{"formula": "tetragonal Zr4N5 (100)", "sg": "I4/m", "case": "7.2 Å thick", "xc": "HSE06", "workfunction [eV]": 1.85}
{"formula": "NbMoS3Se", "case": "substitutional Br impurity at the Se site (Br_{Se}) in a sheet, 1 out of 6", "xc": "r²SCAN+SOC", "remark": "doubtful", "workfunction [eV]": 5.76}
{"formula": "tetragonal SrPdAgSi2", "sg": "I-4m2", "xc": "OFR2", "electronic DOS in a window of about ±0.2 eV centered on the Fermi energy [states/eV per atom]": 0.430}
{"formula": "cubic VNi2Ga (110)", "sg": "Fm-3m", "case": "4.0 Å thick", "xc": "PBEsol", "electronic DOS in a window of about ±0.2 eV centered on the Fermi energy [states/eV per atom]": 0.877}
{"formula": "NaIn2BiI6", "sg": "R3", "case": "Br substituting for I (site 1 of 2), 16.7% Br", "xc": "HISS", "calculated widest gap in the density of states around EF [eV]": 2.874, "calculated electronic gap between occupied and empty levels [eV]": 2.874}
{"formula": "Ir", "case": "substitutional Mo dopant (Mo_{Ir}), 1 out of 27", "xc": "r2SCAN", "lattice parameter a [Å]": 3.846, "⟨dNN⟩ (dopant site, 12-fold coordination) [Å]": 2.691, "relative variation of the volume per atom [%]": 0.204}
{"formula": "TaIrCu4", "sg": "F-43m", "case": "neutral Ta vacancy, 24-atom cell", "xc": "r2SCAN", "mean outward displacement of first-shell atoms from the defect site [Å]": 0.012, "maximum atomic displacement in the host lattice [Å]": 0.158}
{"formula": "hexagonal CaRuO3", "sg": "P6322", "xc": "PBEsol+DMFT", "largest lasting magnetic moment of any d shell in the paramagnetic regime [Bohr magnetons]": 0.818, "instantaneous d-shell moment (maximum over sites) [Bohr magnetons]": 1.691, "m*/m_band": 1.944}
{"formula": "cubic RhZn7", "sg": "Fm-3m", "case": "neutral Zn-on-Rh antisite (Zn_{Rh}), zinc-rich, 32 atoms/cell", "xc": "r2SCAN", "ΔEf [eV]": 0.22}
{"formula": "Li2PtH6", "sg": "Fm-3m", "case": "(111) surface, 15.3 Å film", "xc": "HISS", "calculated bandgap energy [eV]": 4.65}
{"formula": "tetragonal YPt9Ga2", "sg": "P4/mmm", "case": "neutral missing Pt atom (v_{Pt}) (site 4 of 4), relative to the pure elements, supercell of 24 atoms", "xc": "r²SCAN+SOC", "remark": "doubtful: it includes the strain energy of another functional's geometry", "ΔEf [eV]": 1.11}
{"formula": "monoclinic In2Sn (001)", "sg": "C2/m", "case": "13.0 Å thick", "xc": "r2SCAN", "electronic DOS in a window of about ±0.2 eV centered on the Fermi energy [states/eV per atom]": 0.398}
{"formula": "cubic IrPdCuGa", "sg": "F-43m", "xc": "r2SCAN", "lattice parameter a [Å]": 5.994}
{"formula": "monoclinic In5Ga3N8", "sg": "Pm", "case": "neutral Ga-on-In antisite (Ga_{In}) (site 3 of 5), 32-site supercell", "xc": "HSE06", "calculated widest gap in the density of states around EF [eV]": 1.313, "calculated electronic gap between occupied and empty levels [eV]": 1.313}
{"formula": "Li2MgCoF6", "sg": "R3", "case": "Zn substituting for Li (6-fold site), 1 in 8", "xc": "PBEsol", "total spin moment per cell [Bohr magnetons]": 11, "largest on-site spin moment [Bohr magnetons]": 2.493}
{"formula": "trigonal SrCaAu2Ga2 (11-20)", "sg": "P-3m1", "case": "4.6 Å thick", "xc": "r²SCAN+SOC", "workfunction [eV]": 3.26}
{"formula": "BaHfAs2O8", "sg": "C2/m", "xc": "mBEEF", "remark": "doubtful", "effective mass of electrons [m0]": 0.90}
{"formula": "trigonal Zr6AlTe2", "sg": "P31m", "case": "neutral interstitial Te (Te_{i}), 27-site supercell", "xc": "PBEsol", "electronic DOS in a window of about ±0.4 eV centered on the Fermi energy [states/eV per atom]": 0.719}
{"formula": "rock-salt SnSe", "sg": "Fm-3m", "case": "substitutional Mn impurity at the Sn site (Mn_{Sn}), 1 out of 16", "xc": "N12", "total spin moment per cell [Bohr magnetons]": 5, "largest on-site spin moment [Bohr magnetons]": 4.106}
{"formula": "tetragonal Rh4PdAl5 (110)", "sg": "P4/mmm", "case": "6.3 Å thick", "xc": "rev-vdW-DF2", "electronic DOS in a window of about ±0.2 eV centered on the Fermi energy [states/eV per atom]": 0.550}
{"formula": "tetragonal LaRhAsO", "sg": "P4/nmm", "case": "substitutional Si impurity at the As site (Si_{As}), 1 out of 8", "xc": "SevenNet-0 (machine-learned potential)", "substitution energy E_sub [eV]": 0.46}
{"formula": "VCu3Ru5", "sg": "Imm2", "xc": "r²SCAN+D3(BJ)-ATM", "electronic DOS in a window of about ±0.4 eV centered on the Fermi energy [states/eV per atom]": 0.803}
{"formula": "hexagonal PtNi2Cu3 (11-20)", "sg": "P-6m2", "case": "5.2 Å thick", "xc": "HISS", "remark": "doubtful", "workfunction [eV]": 4.52}
{"formula": "monoclinic Y5ZrN6 (010)", "sg": "C2/m", "case": "15.3 Å thick", "xc": "r2SCAN", "workfunction [eV]": 2.51}